DFT results

Compound & Space group & Case & Functional & Remark & Result \\
\hline
Co$_{2}$Ni$_{2}$Ru & R$\bar{3}$m & - & PBEsol & - & N(E) within ~0.4 eV of E$_{F}$ 1.341 states/eV per atom; spin polarization around the Fermi energy -36.19 %; max. atomic spin moment m$_{s}$ 1.757 μB \\
CuPt & P4/mmm & neutral copper vacancy (next to 12 Cu), 24 atoms/cell & r2SCAN+rVV10 & - & N(E) within ~0.4 eV of E$_{F}$ 0.749 states/eV per atom \\
AsPPt$_{10}$Tl$_{2}$ & Pmmm & neutral antisite phosphorus on the platinum sublattice (site 4 of 5), 28 atoms/cell & PBEsol & - & N(E) within ~0.4 eV of E$_{F}$ 0.355 states/eV per atom \\
Si$_{4}$TiZr & C2/m & - & LDA & - & N(E) within ~0.4 eV of E$_{F}$ 0.275 states/eV per atom \\
NNbTa & P31m & - & LAK & - & N(E) within ~0.4 eV of E$_{F}$ 0.359 states/eV per atom \\
Ag & Fm-3m & neutral Ag interstitial, 27-atom cell & SCC-DFTB (tight binding) & - & N(E) within ~0.4 eV of E$_{F}$ 0.349 states/eV per atom \\
manganese thiogallate (MnGa$_{2}$S$_{4}$) & - & copper on the manganese site in a sheet, sublattice concentration 1/4 & LDA & - & N(E) within ~0.4 eV of E$_{F}$ 0.295 states/eV per atom; spin polarization around the Fermi energy 38.22 %; total magnetic moment per cell 12.83 μB; max. atomic spin moment m$_{s}$ 4.144 μB \\
Cd$_{3}$S$_{2}$Te & C2/m & - & optB88-vdW & - & N(E) within ~0.4 eV of E$_{F}$ 0.150 states/eV per atom \\
CoRu$_{2}$Sn & Fm$\bar{3}$m & - & rSCAN & - & N(E) within ~0.4 eV of E$_{F}$ 0.830 states/eV per atom; spin polarization around the Fermi energy -55.22 %; max. atomic spin moment m$_{s}$ 2.332 μB \\
tungsten mononitride (WN) & P6$_{3}$mc & (10$\bar{1}$0) slab, film thickness 5.0 Å & PBEsol & doubtful & N(E) within ~0.4 eV of E$_{F}$ 0.794 states/eV per atom \\
CsCl-type AuY & - & - & WC & - & N(E) within ~0.4 eV of E$_{F}$ 0.681 states/eV per atom \\
Al$_{2}$BaLaSi$_{2}$ & P6/mmm & neutral antisite barium on the lanthanum sublattice, 36 atoms/cell & PW91 & - & N(E) within ~0.4 eV of E$_{F}$ 0.535 states/eV per atom \\
Co$_{2}$NiSi$_{6}$ & P$\bar{3}$m1 & iron on the cobalt site, with 25% iron & SCAN & - & N(E) within ~0.4 eV of E$_{F}$ 0.302 states/eV per atom \\
CHfNZr & R3m & titanium on the zirconium site, sublattice concentration 1/7 & PBEsol & - & N(E) within ~0.4 eV of E$_{F}$ 0.248 states/eV per atom \\
Ge$_{2}$La$_{2}$PtZn & P$\bar{6}$m2 & neutral platinum vacancy, 24 atoms/cell & AM05 & - & N(E) within ~0.4 eV of E$_{F}$ 0.651 states/eV per atom \\
As$_{2}$Pd$_{2}$Sr & I4/mmm & neutral palladium vacancy, 25 atoms/cell & TPSS & - & N(E) within ~0.4 eV of E$_{F}$ 0.464 states/eV per atom \\
O$_{4}$TaTi & I4$_{1}$md & - & r2SCAN & - & N(E) within ~0.4 eV of E$_{F}$ 0.208 states/eV per atom; spin polarization around the Fermi energy 79.30 %; max. atomic spin moment m$_{s}$ 0.625 μB \\
AlAsNb$_{6}$ & Pm$\bar{3}$ & phosphorus on the arsenic site, sublattice concentration 1/4 & rev-vdW-DF2 & - & N(E) within ~0.4 eV of E$_{F}$ 0.961 states/eV per atom \\
cubic perovskite BaNbO3 & Pm-3m & - & PBE & - & N(E) within ~0.4 eV of E$_{F}$ 0.260 states/eV per atom; G$_{Hill}$ 88.85 GPa; Young's modulus (Voigt–Reuss–Hill average) 226.9 GPa; second-order elastic constant C$_{11}$ 312.5 GPa; second-order elastic constant C$_{12}$ 97.97 GPa; second-order elastic constant C$_{44}$ 78.33 GPa \\
Li2IrIn & F-43m & neutral Ir vacancy, 32-atom cell & PBEsol & - & N(E) within ~0.4 eV of E$_{F}$ 0.348 states/eV per atom \\
rutile iridium oxide & - & neutral iridium vacancy, 24 atoms/cell & PBEsol & - & N(E) within ~0.4 eV of E$_{F}$ 0.533 states/eV per atom \\
C$_{8}$Ta$_{7}$Ti & Pmmm & tungsten on the tantalum site (site 3 of 4), with 7.14% tungsten & PBE & - & N(E) within ~0.4 eV of E$_{F}$ 0.323 states/eV per atom \\
CaF2-type cobalt disilicide & - & aluminum on the cobalt site, sublattice concentration 1/8 & r2SCAN & - & N(E) within ~0.4 eV of E$_{F}$ 0.233 states/eV per atom \\
CdGe2SiTe5 & P3m1 & Al substituting for Cd, 1 in 4 & rev-vdW-DF2 & - & N(E) within ~0.4 eV of E$_{F}$ 0.478 states/eV per atom \\